Simulation summary

compound	symmetry	functional	result
tetragonal Sc3MgZn4	#139	r2SCAN	Drude plasma frequency in the a direction 3.4 eV; plasma frequency ω_p along c 3.6 eV
orthorhombic Pd2In	#62	r2SCAN	unscreened plasma energy ħω_pl 5.3 eV; Fermi-surface rms of the electron group velocity 0.66 ×10⁶ m/s; Fermi-level density of states g(E_F) summed over spin 0.41 per eV per atom; electron–phonon coupling constant λ 0.27; transport electron-phonon coupling constant 0.27; phonon energy at which the cumulative transport electron-phonon coupling reaches half its total 12 meV